Within GGA-PBEsol, a perfect crystal of fcc Cu (tension normal to (111) at 0 K, lateral lattice fixed, no shear, smallest cell so no slip is possible, tensile stress positive) is found to have a normal stress at 30% elongation of 24.2 GPa and a normal stress at 33% elongation of 22.8 GPa.

Mo(C6H6)2 adsorbed on Si-terminated hexagonal MoSi2(10-11) was studied in rev-vdW-DF2, where its ΔZPE_ads equals 0.05 eV, its net adsorbate charge (Bader partitioning of the electron density) equals 0.41 e, its work function change upon adsorption at one adsorbate per 1.78 nm² equals -1.36 eV and its top harmonic vibrational frequency of the adsorbed species equals 3100 cm⁻¹.

Within ωB97X-D3(BJ), gaseous NbF5(AsH3)⁻ (doublet, anion of: (arsine)pentafluoroniobium) is found to have a smallest niobium–fluorine internuclear separation (central atom to ligand) of 1.917 Å, a longest centre–ligand distance r_max(Nb–F) of 1.990 Å, a distance between the niobium and arsenic atoms of 2.784 Å, a smallest angle between Nb–As and Nb–F bonds at the same Nb atom of 75 degrees, a widest As–Nb–F angle of 177 degrees and a smallest F–Nb–F valence angle of 90 degrees.

an isolated neutral Co–Re atom pair (most stable electronic state found, E = 0 for the dissociated atoms) was studied in scalar-relativistic Hartree-Fock (remark: not checked against measurements), where its interatomic potential at 0.7 Å equals 713.9 eV, its interatomic potential at 0.8 Å equals 398.6 eV and its interatomic potential at 0.9 Å equals 231.5 eV.

Within ωB97M-V/SMD//B3LYP-D4, the intermediate in the aqueous cleavage of the Si-Si bond of SiH(OH)-Si on an edge of a ten-atom cage cut from silicon and capped with H, as on a (100) face (a cluster model of silicon) by water (3 further explicit waters, in pure water, direct path with no adduct; at this point: with the bond broken and a new group on the center) is found to have an IAO atomic charge at the Si centre of 1.22 e and an IAO charge q(Si) of the leaving atom of -0.39 e.

ZB Al0.67Sc0.33N containing 8.33% boron (cation basis) (stress-free, Al28Sc16B4N48 SQS supercell, one configuration) was studied in r²SCAN (remark: not checked against measurements), where its a-axis lattice constant equals 4.498 Å.

An O atom (neighbours Ga at 1.83 Å (which has 5 O), In at 2.08 Å (6 O), In at 2.25 Å (6 O)) in a-InGaZnO4 (defect-free, melt-quenched sample 3, broadened by 1 eV, energy scale aligned to the experimental peak of ZnO) was studied in LAK with a full core hole on r2SCAN geometries (remark: not checked against measurements; a learned potential made the glass), where its cross section at the 1st of 3 maxima in the O K-edge NEXAFS spectrum equals 1.20 Mb, its X-ray absorption cross-section σ at the 2nd of 3 O K-edge peaks equals 0.56 Mb and its O K-edge XAS peak height (absolute cross section, 3rd of 3 peaks) equals 0.59 Mb.

Within RPBE on r2SCAN+rVV10 geometries, one Ni atom on free-standing monolayer 1H-MoS2 with Re in place of one Mo (remark: the same calculation in r2SCAN+rVV10 missed its lab check) is found to have a binding energy at the most stable site, relative to the free atom (positive = bound) of 2.65 eV, a saddle-point energy for passing through, measured from the free-atom limit of 0.59 eV, an energy of the most strongly bound site measured from the adatom state on the pristine sheet of 0.00 eV and an energy relative to an adatom on the pristine sheet at the transition state for passing through of 3.24 eV.

Within transition-state theory on optB88-vdW//r2SCAN+rVV10, the reaction O-H* + Ru(acac)2(CO)2 → O-Ru(acac)(CO)2* + Hacac (Ru(acac)2(CO)2 = bis(acetylacetonato)dicarbonylruthenium) at a full inhibitor layer of acetic acid (bound by AcOH + OH* → C2H3O2* + H2O; 3.4 per nm²), less one molecule per cell, on a-SiO2 with a surface OH coverage of 4.1 per nm² (A = 1.45 nm², P = 10 Pa) (remark: not checked against measurements; one patch of a glass that a learned potential made; the slab has a lower form; with estimated vibrations) is found to have an Arrhenius activation energy of the reaction from the adsorbed state at 250 °C of 1.29 eV, a log10[k(250 °C)/s⁻¹] for the adsorbed precursor state reacting of -1.1, a log10 of the backward rate constant (s⁻¹) at 250 °C of 6.7, a −kB d ln k_des/d(1/T) of the gaseous product at 250 °C of 1.01 eV, a log10 of the desorption rate constant of the gaseous product in s⁻¹ at 250 °C of 9.2 and a log10 of the reactive sticking probability at 250 °C of -8.5.

B-doped Ge (Fd-3m, 8.1×10²⁰ cm⁻³, 1.85 at.% substitutional B) (neutral dopants in a periodic supercell, undoped r2SCAN lattice parameters, without SOC, CBM taken at L) was studied in HSE06 on r2SCAN geometries (remark: this method missed its lab check), where its blue shift of the absorption edge equals 0.610 eV, its hole Drude effective mass equals 0.296 m_e and its unscreened plasma energy ħω_p equals 1.94 eV.

aqueous Si-Sn scission with F⁻ as the etching species (SiF3-SnH3 cluster for SiGeSn) (microsolvated by 3 extra waters, 1 mol/L etchant, associative route) was studied in r2SCAN-D4/SMD//B3LYP-D4 (remark: this method missed its lab check; the change with temperature is unreliable; rough, as its top isn't a saddle), where its log10 of the per-bond transition state theory rate in s⁻¹ at 80 °C in 1 M etchant equals 7.5.

The etch step (*Ge)(*Si)SiF2 + HF(g) → (*Ge)SiF3 + *SiH (HF breaking the Si-Si back bond; once the site has reacted with 1 F2) on F-terminated Si0.5Ge0.5(100)-(2×1) with one F per dimer atom (at the Si that starts bonded to F at 1.59, F at 1.59, Si at 2.34 and Ge at 2.38 Å, whose 2.34 Å bond breaks, 1.22 nm² cell) was studied in HSE06-D3(BJ)//r2SCAN+rVV10 (remark: not checked against measurements; one random arrangement of the alloy), where its pre-reaction adsorption energy (negative = favorable) equals -0.39 eV and its product energy relative to the separated reactants equals -1.06 eV.

Within RPBE, an In-on-Ti substitution (InTi) in C54 TiSi2 [Fddd] (remark: not checked against measurements) is found to have an algebraically smallest eigenvalue of Pij, the elastic dipole tensor (positive if the crystal expands) of 5.8 eV, a P2, elastic dipole tensor eigenvalue with P1 ≤ P2 ≤ P3 (positive for expansion) of 10.2 eV and an elastic dipole tensor, max. principal value (> 0 for expansion) of 13.1 eV.

Within optB88-vdW//rev-vdW-DF2, the C(CF3)CHC(CF3)OSiO ring adsorbed on Rh(111) (remark: the same calculation in rev-vdW-DF2 missed its lab check) is found to have a formation energy, gas references HF, CH4, H2O, SiH4 and H2 of 6.17 eV.

Within rev-vdW-DF2, CCHC adsorbed on Ru(0001) already carrying 3.9 O adatoms per square nanometre (surface cell area 1.02 nm²) is found to have a nearest-neighbour C_ads–Ru_surf distance of 2.00 Å, an internal C-C bond length of the adsorbate of 1.45 Å and a C–H bond length in the adsorbate of 1.09 Å.

An In atom (bonded to 4 O and 1 H; to 5 O without the defect; 1.97 Å from the defect) at an O vacancy holding two H (charge +2; as one H on metal and a hydroxyl; the missing O was bonded to 3 In; nearest metals In at 2.1 Å, In at 2.1 Å, In at 2.3 Å, In at 3.4 Å and In at 3.6 Å) in amorphous ternary oxide containing indium and zinc in a mole ratio of 5 to 1 was studied in r²SCAN (remark: such values missed their lab check, which had only other elements; a learned potential made the glass; includes a lasting rearrangement of the glass), where its ¹¹⁵In NQCC (C_Q) equals 152 MHz and its asymmetry parameter of the nuclear quadrupole interaction equals 0.73.

Within scalar-relativistic r2SCAN, an isolated neutral B–Fe atom pair (lowest state identified, spin-unrestricted SCF) is found to have a N↑ − N↓ at 0.8 Å separation of 1, a N↑ − N↓ at 0.9 Å separation of 1, a N↑ − N↓ at 1 Å separation of 1, a N↑ − N↓ at 1.1 Å separation of 1, a N↑ − N↓ at 1.2 Å separation of 1 and a N↑ − N↓ at 1.3 Å separation of 1.

the gas-phase dissociative electron attachment e⁻ + GeH3(vinyl) → GeH2(vinyl) + H⁻ was studied in ωB97M-V//ωB97X-D3(BJ) (remark: not checked against measurements), where its minimum energy thermochemically required for the reaction at 0 K equals 2.73 eV.

the third intermediate in the aqueous cleavage of the Si-O bond of SiF3-OSi(OH)3 (a cluster model of SiO2) by NH3 (3 further explicit waters, etchant at 1 mol/L, associative path; at this point: adduct) was studied in ωB97M-V/SMD//B3LYP-D4, where its Wiberg bond index (WBI) for the Si-O bond to the departing group equals 0.58, its IAO atomic charge at the Si centre equals 1.92 e, its IAO charge q(O) of the leaving atom equals -1.03 e and its Wiberg bond index of the newly formed Si–N bond equals 0.43.

the rhodium monovacancy on the mixed rhodium–silicon termination of MnP-type RhSi(010) (unreconstructed surface) was studied in r²SCAN (remark: this method missed its lab check on pure metals' adatoms; a lower path may exist), where its diffusion barrier Em perpendicular to [100] equals 2.75 eV and its Arrhenius activation energy for diffusion (formation + migration) at right angles to [100], stoichiometric material at 300 °C equals 3.54 eV.

Within PBE0-D3(BJ)//ωB97X-D3(BJ), the gas-phase ion-pair formation e⁻ + CH3Br → CH2Br⁺ + H⁻ + e⁻ (remark: not checked against measurements) is found to have a minimum energy thermochemically required for the reaction at 0 K of 12.24 eV.

A Cu interstitial defect (Cu(i)) in rhombohedral Bi2Te3 [R-3m] was studied in DD-RSH-CAM + a hydrogenic model with r2SCAN's band mass (remark: a lower state may be missing; spin-orbit coupling matters here, and is left out; less sure for a partly filled d or f shell; this method missed its lab check), where its ε(+1/0) − Ev equals 0.70 eV and its Ec − ε(+1/0) equals 0.00 eV.

the gas-phase oxidative addition Mo(CH2CHCH2)Cp(CO) + SiH2Cl2 → Mo(CH2CHCH2)(SiH2Cl)CpCl(CO) was studied in transition-state theory with Eckart tunneling on ωB97M-V//ωB97X-D3(BJ) (remark: this method missed its lab check on rates; part of the path wasn't followed, so the barrier may be higher; overstated, as the saddle lies below the reactants; may be far slower at low pressure), where its base-10 logarithm of the high-pressure-limit probability of reaction per collision at 100 °C equals -3.7, its base-10 logarithm of the high-pressure-limit probability of reaction per collision at 200 °C equals -4.4, its base-10 logarithm of the high-pressure-limit probability of reaction per collision at 300 °C equals -4.8 and its base-10 logarithm of the high-pressure-limit probability of reaction per collision at 400 °C equals -5.1.

nitrogen substituting for oxygen in amorphous gallium zinc oxide with Ga:Zn = 1:5 (oxygen position formerly bound to gallium (1.82 Å) and zinc (1.96, 2.02, 2.38 Å), electron chemical potential at the CBM, atomic references ½N2 and ½O2) was studied in DD-PBE0 (remark: a learned potential made the glass; not checked against measurements, and a related check on crystals missed; one site in one model), where its E_form, charge state +1 equals 6.26 eV and its E_form, charge state -1 equals 2.99 eV.